formula & space group & method & result \\
\hline
LiGaP2Se6 & P-31c & r2SCAN + SOC & spin-orbit-induced spin splitting in the valence band 0.00 meV; valence-band linear Rashba/Dresselhaus spin-splitting coefficient 0.00 eV Å; energy separation of the spin-split conduction bands 0.00 meV; linear spin-splitting coefficient of the conduction band 0.00 eV Å \\
Ba6Mg11F34 & P-1 & r2SCAN + SOC & spin-orbit-induced spin splitting in the valence band 0.00 meV; valence-band linear Rashba/Dresselhaus spin-splitting coefficient 0.00 eV Å; energy separation of the spin-split conduction bands 0.00 meV; linear spin-splitting coefficient of the conduction band 0.00 eV Å \\
C5H8LiNO4 & P1 & r2SCAN + SOC & spin-orbit-induced spin splitting in the valence band 0.00 meV; energy separation of the spin-split conduction bands 0.00 meV \\
TlSrScCl$_{6}$ & P$\bar{3}$1c, trigonal & r2SCAN + SOC & spin-orbit-induced spin splitting in the valence band 0.00 meV; valence-band linear Rashba/Dresselhaus spin-splitting coefficient 0.00 eV Å; energy separation of the spin-split conduction bands 0.00 meV; linear spin-splitting coefficient of the conduction band 0.00 eV Å \\
Sr$_{3}$PbTe$_{4}$ & Pmmm, orthorhombic & r2SCAN + SOC & spin-orbit-induced spin splitting in the valence band 0.00 meV; valence-band linear Rashba/Dresselhaus spin-splitting coefficient 0.00 eV Å; energy separation of the spin-split conduction bands 0.00 meV; linear spin-splitting coefficient of the conduction band 0.00 eV Å \\
Ca3ZrSi2O9 & P21/c & r2SCAN + SOC & spin-orbit-induced spin splitting in the valence band 0.00 meV; valence-band linear Rashba/Dresselhaus spin-splitting coefficient 0.00 eV Å; energy separation of the spin-split conduction bands 0.00 meV; linear spin-splitting coefficient of the conduction band 0.00 eV Å \\
Sr$_{2}$OBrCl & C2/m, monoclinic & r2SCAN + SOC & spin-orbit-induced spin splitting in the valence band 0.00 meV; valence-band linear Rashba/Dresselhaus spin-splitting coefficient 0.00 eV Å; energy separation of the spin-split conduction bands 0.00 meV; linear spin-splitting coefficient of the conduction band 0.00 eV Å \\
Ca2Mg2Bi3 & C2/m & r2SCAN + SOC & spin-orbit-induced spin splitting in the valence band 0.00 meV; valence-band linear Rashba/Dresselhaus spin-splitting coefficient 0.00 eV Å; energy separation of the spin-split conduction bands 0.00 meV; linear spin-splitting coefficient of the conduction band 0.00 eV Å \\
Lu6Si4O17 & P2/c & r2SCAN + SOC & spin-orbit-induced spin splitting in the valence band 0.00 meV; valence-band linear Rashba/Dresselhaus spin-splitting coefficient 0.00 eV Å; energy separation of the spin-split conduction bands 0.00 meV; linear spin-splitting coefficient of the conduction band 0.00 eV Å \\
La$_{2}$O$_{2}$(CN$_{2}$) & P6$_{3}$/mmc, hexagonal & r2SCAN + SOC & spin-orbit-induced spin splitting in the valence band 0.00 meV; valence-band linear Rashba/Dresselhaus spin-splitting coefficient 0.00 eV Å; energy separation of the spin-split conduction bands 0.00 meV; linear spin-splitting coefficient of the conduction band 0.00 eV Å \\
thenardite (Na2SO4) & Fddd & r2SCAN + SOC & spin-orbit-induced spin splitting in the valence band 0.00 meV; valence-band linear Rashba/Dresselhaus spin-splitting coefficient 0.00 eV Å; energy separation of the spin-split conduction bands 0.00 meV; linear spin-splitting coefficient of the conduction band 0.00 eV Å \\
Ag$_{2}$ZnScF$_{7}$ & Imm2, orthorhombic & r2SCAN + SOC & spin-orbit-induced spin splitting in the valence band 0.00 meV; energy separation of the spin-split conduction bands 0.00 meV \\
Cs$_{3}$AcV$_{2}$S$_{8}$ & P$\bar{3}$m1, trigonal & r2SCAN + SOC & spin-orbit-induced spin splitting in the valence band 0.00 meV; valence-band linear Rashba/Dresselhaus spin-splitting coefficient 0.00 eV Å; energy separation of the spin-split conduction bands 0.00 meV; linear spin-splitting coefficient of the conduction band 0.00 eV Å \\
KNaTeF$_{6}$ & P312, trigonal & r2SCAN + SOC & spin-orbit-induced spin splitting in the valence band 0.00 meV; energy separation of the spin-split conduction bands 0.00 meV \\
Cs$_{2}$NaMg$_{2}$H$_{7}$ & I4/mmm, tetragonal & r2SCAN + SOC & spin-orbit-induced spin splitting in the valence band 0.00 meV; valence-band linear Rashba/Dresselhaus spin-splitting coefficient 0.00 eV Å; energy separation of the spin-split conduction bands 0.00 meV; linear spin-splitting coefficient of the conduction band 0.00 eV Å \\
Na$_{5}$PaO$_{5}$ & C2/m, monoclinic & r2SCAN + SOC & spin-orbit-induced spin splitting in the valence band 0.00 meV; valence-band linear Rashba/Dresselhaus spin-splitting coefficient 0.00 eV Å; energy separation of the spin-split conduction bands 0.00 meV; linear spin-splitting coefficient of the conduction band 0.00 eV Å \\
Sb$_{3}$NS$_{3}$ & P6$_{3}$/m, hexagonal & r2SCAN + SOC & spin-orbit-induced spin splitting in the valence band 0.00 meV; valence-band linear Rashba/Dresselhaus spin-splitting coefficient 0.00 eV Å; energy separation of the spin-split conduction bands 0.00 meV; linear spin-splitting coefficient of the conduction band 0.00 eV Å \\
RbBa(BF$_{4}$)F$_{2}$ & P1, triclinic & r2SCAN + SOC & spin-orbit-induced spin splitting in the valence band 0.00 meV; energy separation of the spin-split conduction bands 0.00 meV \\
elpasolite Rb$_{2}$NaYF$_{6}$ & Fm$\bar{3}$m, cubic & r2SCAN + SOC & spin-orbit-induced spin splitting in the valence band 0.00 meV; valence-band linear Rashba/Dresselhaus spin-splitting coefficient 0.00 eV Å; energy separation of the spin-split conduction bands 0.00 meV; linear spin-splitting coefficient of the conduction band 0.00 eV Å \\
NaBa$_{2}$LaS$_{4}$ & P2/m, monoclinic & r2SCAN + SOC & spin-orbit-induced spin splitting in the valence band 0.00 meV; valence-band linear Rashba/Dresselhaus spin-splitting coefficient 0.00 eV Å; energy separation of the spin-split conduction bands 0.00 meV; linear spin-splitting coefficient of the conduction band 0.00 eV Å \\
Cs$_{3}$K$_{2}$TlBr$_{6}$ & C2/m, monoclinic & r2SCAN + SOC & spin-orbit-induced spin splitting in the valence band 0.00 meV; valence-band linear Rashba/Dresselhaus spin-splitting coefficient 0.00 eV Å; energy separation of the spin-split conduction bands 0.00 meV; linear spin-splitting coefficient of the conduction band 0.00 eV Å \\
Nb$_{4}$Rh$_{5}$Bi$_{5}$ & I$\bar{4}$, tetragonal & r2SCAN + SOC & spin-orbit-induced spin splitting in the valence band 31 meV; valence-band linear Rashba/Dresselhaus spin-splitting coefficient 0.22 eV Å; energy separation of the spin-split conduction bands 7 meV; linear spin-splitting coefficient of the conduction band 0.08 eV Å \\
Sr4SiAs4 & P42/nmc & r2SCAN + SOC & spin-orbit-induced spin splitting in the valence band 0.00 meV; valence-band linear Rashba/Dresselhaus spin-splitting coefficient 0.00 eV Å; energy separation of the spin-split conduction bands 0.00 meV; linear spin-splitting coefficient of the conduction band 0.00 eV Å \\
TlCdI$_{3}$ & Pnma, orthorhombic & r2SCAN + SOC & spin-orbit-induced spin splitting in the valence band 0.00 meV; valence-band linear Rashba/Dresselhaus spin-splitting coefficient 0.00 eV Å; energy separation of the spin-split conduction bands 0.00 meV; linear spin-splitting coefficient of the conduction band 0.00 eV Å \\
CuP$_{2}$Se & Pbca, orthorhombic & r2SCAN + SOC & spin-orbit-induced spin splitting in the valence band 0.00 meV; valence-band linear Rashba/Dresselhaus spin-splitting coefficient 0.00 eV Å; energy separation of the spin-split conduction bands 0.00 meV; linear spin-splitting coefficient of the conduction band 0.00 eV Å \\
C$_{10}$H$_{10}$ClFN$_{2}$OS & P$\bar{1}$, triclinic & r2SCAN + SOC & spin-orbit-induced spin splitting in the valence band 0.00 meV; valence-band linear Rashba/Dresselhaus spin-splitting coefficient 0.00 eV Å; energy separation of the spin-split conduction bands 0.00 meV; linear spin-splitting coefficient of the conduction band 0.00 eV Å \\
Bi$_{2}$Te$_{3}$ & R3m, rhombohedral & r2SCAN + SOC & spin-orbit-induced spin splitting in the valence band 41 meV; valence-band linear Rashba/Dresselhaus spin-splitting coefficient 0.67 eV Å; energy separation of the spin-split conduction bands 13 meV \\
tetragonal LaBiOS$_{2}$ & - & r2SCAN + SOC & spin-orbit-induced spin splitting in the valence band 0.00 meV; valence-band linear Rashba/Dresselhaus spin-splitting coefficient 0.00 eV Å; energy separation of the spin-split conduction bands 0.00 meV; linear spin-splitting coefficient of the conduction band 0.00 eV Å \\
ZrP$_{2}$Se$_{7}$ & Fddd, orthorhombic & r2SCAN + SOC & spin-orbit-induced spin splitting in the valence band 0.00 meV; valence-band linear Rashba/Dresselhaus spin-splitting coefficient 0.00 eV Å; energy separation of the spin-split conduction bands 0.00 meV; linear spin-splitting coefficient of the conduction band 0.00 eV Å \\
SrCa$_{2}$BN$_{3}$ & P4/mmm, tetragonal & r2SCAN + SOC & spin-orbit-induced spin splitting in the valence band 0.00 meV; valence-band linear Rashba/Dresselhaus spin-splitting coefficient 0.00 eV Å; energy separation of the spin-split conduction bands 0.00 meV; linear spin-splitting coefficient of the conduction band 0.00 eV Å \\
ZrOSCl$_{6}$ & P2$_{1}$/c, monoclinic & r2SCAN + SOC & spin-orbit-induced spin splitting in the valence band 0.00 meV; valence-band linear Rashba/Dresselhaus spin-splitting coefficient 0.00 eV Å; energy separation of the spin-split conduction bands 0.00 meV; linear spin-splitting coefficient of the conduction band 0.00 eV Å \\
SrGe$_{2}$ & Pnma, orthorhombic & r2SCAN + SOC & spin-orbit-induced spin splitting in the valence band 0.00 meV; valence-band linear Rashba/Dresselhaus spin-splitting coefficient 0.00 eV Å; energy separation of the spin-split conduction bands 0.00 meV; linear spin-splitting coefficient of the conduction band 0.00 eV Å \\